Computed values

## a shorted capacitor of wurtzite GaN (0001) between W(110) electrodes, 8 cation planes thick, bcc W strained to fit the film, single domain, planes counted from the interface that the polarization points away from
r²SCAN+rVV10 results
remark: not checked against measurements; an interface reacted
mean cation Bader charge in cation plane 1: 1.25 e
mean cation Bader charge in cation plane 2: 1.62 e
mean cation Bader charge in cation plane 3: 1.62 e
mean cation Bader charge in cation plane 4: 1.62 e
mean cation Bader charge in cation plane 5: 1.62 e
mean cation Bader charge in cation plane 6: 1.62 e

## tetragonal (P4mm) PbTiO3(001) sandwiched between short-circuited Pt(001) electrodes, 17 cation planes thick, ending in PbO, fcc Pt strained to fit the film, single domain, with Ba in place of all the outermost cations at its top interface, polarized toward the top interface, planes counted from the interface that the polarization points away from
r²SCAN+rVV10 results
remark: not checked against measurements
mean cation Bader charge in cation plane 1: 1.41 e
mean cation Bader charge in cation plane 2: 2.30 e
mean cation Bader charge in cation plane 3: 1.43 e
mean cation Bader charge in cation plane 4: 2.30 e
mean cation Bader charge in cation plane 5: 1.43 e
mean cation Bader charge in cation plane 6: 2.30 e

## ferroelectric o-phase (Pca21) HfO2 (001) layer between two grounded V-terminated VN (111) contacts, 8 cation planes thick, rock-salt VN strained to fit the film, abrupt single-domain model, polarization counted from cubic fluorite, planes counted from the interface that the polarization points away from
r²SCAN+rVV10 results
remark: not checked against measurements
mean cation Bader charge in cation plane 1: 2.35 e
mean cation Bader charge in cation plane 2: 2.66 e
mean cation Bader charge in cation plane 3: 2.66 e
mean cation Bader charge in cation plane 4: 2.66 e
mean cation Bader charge in cation plane 5: 2.66 e
mean cation Bader charge in cation plane 6: 2.66 e

## a shorted capacitor of polar (Pca21) ZrO2 (111) between Ru(0001) electrodes, 6 cation planes thick, hcp Ru strained to fit the film, abrupt single-domain model, polarization counted from cubic fluorite, polarized from bottom to top, with one O vacancy in the outermost layer at the top interface, one per 46 Å², neutral cell, planes counted from the interface that the polarization points away from
r²SCAN+rVV10 results
remark: not checked against measurements
mean cation Bader charge in cation plane 1: 2.58 e
mean cation Bader charge in cation plane 2: 2.68 e
mean cation Bader charge in cation plane 3: 2.68 e
mean cation Bader charge in cation plane 4: 2.68 e
mean cation Bader charge in cation plane 5: 2.68 e
mean cation Bader charge in cation plane 6: 2.43 e

## zero-bias MIM junction of FE Hf0.5Zr0.5O2(001) (Pca2_1) with Pt(110) on both sides, 8 cation planes thick, ordered alloy, fcc Pt strained to fit the film, abrupt single-domain model, polarization counted from cubic fluorite, polarized from bottom to top, with one O vacancy in the outermost layer at the bottom interface, one per 79 Å², neutral cell, planes counted from the interface that the polarization points away from
r²SCAN+rVV10 results
remark: not checked against measurements; the electrode is strained by up to 5.7%; an electrode reconstructed
mean cation Bader charge in cation plane 1: 2.58 e
mean cation Bader charge in cation plane 2: 2.67 e
mean cation Bader charge in cation plane 3: 2.67 e
mean cation Bader charge in cation plane 4: 2.67 e
mean cation Bader charge in cation plane 5: 2.67 e
mean cation Bader charge in cation plane 6: 2.67 e

## short-circuited metal-insulator-metal stack (metal: Al(110), insulator: wurtzite AlN(0001)), 8 cation planes thick, fcc Al strained to fit the film, abrupt single-domain model, planes counted from the interface that the polarization points away from
r²SCAN+rVV10 results
remark: not checked against measurements
mean cation Bader charge in cation plane 1: 2.39 e
mean cation Bader charge in cation plane 2: 2.40 e
mean cation Bader charge in cation plane 3: 2.40 e
mean cation Bader charge in cation plane 4: 2.40 e
mean cation Bader charge in cation plane 5: 2.40 e
mean cation Bader charge in cation plane 6: 2.40 e

## zero-bias MIM junction of FE Hf0.5Zr0.5O2(001) (Pca2_1) with Rh(110) on both sides, 8 cation planes thick, ordered alloy, fcc Rh strained to fit the film, abrupt single-domain model, polarization counted from cubic fluorite, polarized from bottom to top, with one O vacancy in the outermost layer at the bottom interface, one per 79 Å², neutral cell, planes counted from the interface that the polarization points away from
r²SCAN+rVV10 results
remark: not checked against measurements
mean cation Bader charge in cation plane 1: 2.55 e
mean cation Bader charge in cation plane 2: 2.67 e
mean cation Bader charge in cation plane 3: 2.67 e
mean cation Bader charge in cation plane 4: 2.67 e
mean cation Bader charge in cation plane 5: 2.67 e
mean cation Bader charge in cation plane 6: 2.67 e

## ferroelectric o-phase (Pca21) ZrO2 (001) layer between two grounded B-terminated ZrB2 (0001) contacts, 8 cation planes thick, AlB2-type ZrB2 strained to fit the film, abrupt single-domain model, polarization counted from cubic fluorite, planes counted from the interface that the polarization points away from
r²SCAN+rVV10 results
remark: not checked against measurements
mean cation Bader charge in cation plane 1: 2.54 e
mean cation Bader charge in cation plane 2: 2.68 e
mean cation Bader charge in cation plane 3: 2.68 e
mean cation Bader charge in cation plane 4: 2.68 e
mean cation Bader charge in cation plane 5: 2.68 e
mean cation Bader charge in cation plane 6: 2.68 e

## zero-bias MIM junction of FE HfO2(001) (Pca2_1) with Mo(110) on both sides, 8 cation planes thick, bcc Mo strained to fit the film, abrupt single-domain model, polarization counted from cubic fluorite, planes counted from the interface that the polarization points away from
r²SCAN+rVV10 results
remark: not checked against measurements
mean cation Bader charge in cation plane 1: 2.45 e
mean cation Bader charge in cation plane 2: 2.66 e
mean cation Bader charge in cation plane 3: 2.66 e
mean cation Bader charge in cation plane 4: 2.66 e
mean cation Bader charge in cation plane 5: 2.66 e
mean cation Bader charge in cation plane 6: 2.66 e

## a shorted capacitor of wurtzite Al0.67Sc0.33N (0001) on Pt(111) and under Ti-ended TiN(111), 8 cation planes thick, ordered alloy with zigzag chains of the rarer cation, fcc Pt and rock-salt TiN strained to fit the film, abrupt single-domain model, polarized toward the top interface, planes counted from the interface that the polarization points away from
r²SCAN+rVV10 results
remark: not checked against measurements; the top electrode is strained by up to 5.6%
mean cation Bader charge in cation plane 1: 2.23 e
mean cation Bader charge in cation plane 2: 2.23 e
mean cation Bader charge in cation plane 3: 2.23 e
mean cation Bader charge in cation plane 4: 2.23 e
mean cation Bader charge in cation plane 5: 2.23 e
mean cation Bader charge in cation plane 6: 2.23 e

## short-circuited metal-insulator-metal stack (metal: Rh(001), insulator: wurtzite AlN(0001)), 8 cation planes thick, fcc Rh strained to fit the film, abrupt single-domain model, planes counted from the interface that the polarization points away from
r²SCAN+rVV10 results
remark: not checked against measurements
mean cation Bader charge in cation plane 1: 2.39 e
mean cation Bader charge in cation plane 2: 2.40 e
mean cation Bader charge in cation plane 3: 2.40 e
mean cation Bader charge in cation plane 4: 2.40 e
mean cation Bader charge in cation plane 5: 2.40 e
mean cation Bader charge in cation plane 6: 2.40 e

## a shorted capacitor of wurtzite Al0.67Sc0.33N (0001) between Pt(111) electrodes, 8 cation planes thick, ordered alloy with zigzag chains of the rarer cation, at -1% biaxial strain, fcc Pt strained to fit the film, abrupt single-domain model, planes counted from the interface that the polarization points away from
r²SCAN+rVV10 results
remark: not checked against measurements
mean cation Bader charge in cation plane 1: 2.23 e
mean cation Bader charge in cation plane 2: 2.22 e
mean cation Bader charge in cation plane 3: 2.22 e
mean cation Bader charge in cation plane 4: 2.23 e
mean cation Bader charge in cation plane 5: 2.23 e
mean cation Bader charge in cation plane 6: 2.23 e